{"compound": "thiogallate-type CdAl₂Se₄", "system": "-0.8% biaxial strain parallel to (001)", "method": "PBEsol", "hole mass (harmonic mean over directions) [m_e]": 0.385, "energy relative to the unstrained cell [meV/atom]": 0.472, "mean in-plane stress, positive in tension [GPa]": -0.335}